DFT results

## Ru3Ag on amorphous SiO2
r2SCAN with HSE06 band edges results
remark: a learned potential made the glass; doubtful
EF − Ev at the interface: 5.25 eV

## a-Al0.8Sr0.2O1.4/GaN interface
r2SCAN with hybrid band edges results
remark: a learned potential made the glass
valence band offset (hole barrier): 1.40 eV

## W3N/a-HfSiO4
r2SCAN with HSE06 band edges results
remark: a learned potential made the glass; doubtful
EF − Ev at the interface: 4.46 eV

## TaY/a-ZrO2
r2SCAN with HSE06 band edges results
remark: a learned potential made the glass; doubtful
EF − Ev at the interface: 4.39 eV

## Sn3Nb on amorphous Al2O3
r2SCAN with HSE06 band edges results
remark: a learned potential made the glass; doubtful
EF − Ev at the interface: 4.11 eV

## amorphous Si0.7Er0.3O1.59N0.18 on GaN
r2SCAN with hybrid band edges results
remark: a learned potential made the glass; 4f levels left out
valence band offset (hole barrier): 1.17 eV

## a-TaYO4/GaN interface
r2SCAN with hybrid band edges results
remark: a learned potential made the glass
valence band offset (hole barrier): 1.15 eV

## LaSr/a-Al2O3
r2SCAN with HSE06 band edges results
remark: a learned potential made the glass; doubtful
EF − Ev at the interface: 5.09 eV

## a-Hf0.6Al0.4O1.8/4H-SiC interface
r2SCAN with hybrid band edges results
remark: a learned potential made the glass
valence band offset (hole barrier): 2.29 eV

## a-AlScO3/4H-SiC interface
r2SCAN with hybrid band edges results
remark: a learned potential made the glass
valence band offset (hole barrier): 2.31 eV

## Cu(100) [Fm-3m]/Bi2O2Te(103) [I4/mmm]
r2SCAN+rVV10 with HSE06 band edges results
remark: this method failed a lab check: a barrier's change between two metals on one substrate
EF − Ev at the interface: 0.618 eV

## P6/mmm NdGa2(0001) on R-3m Bi2GeTe4(0001)
r2SCAN+rVV10 with HSE06 band edges results
remark: this method failed a lab check: a barrier's change between two metals on one substrate; 4f levels left out
EF − Ev at the interface: 1.07 eV

## Ga3Ba/a-HfO2
r2SCAN with HSE06 band edges results
remark: a learned potential made the glass; doubtful
EF − Ev at the interface: 4.59 eV

## TaTc on amorphous HfO2
r2SCAN with HSE06 band edges results
remark: a learned potential made the glass; doubtful
EF − Ev at the interface: 3.99 eV

## CoSr/a-ZrO2
r2SCAN with HSE06 band edges results
remark: a learned potential made the glass; doubtful
EF − Ev at the interface: 4.38 eV

## Pt3Ru/a-SiO2
r2SCAN with HSE06 band edges results
remark: a learned potential made the glass; doubtful
EF − Ev at the interface: 4.21 eV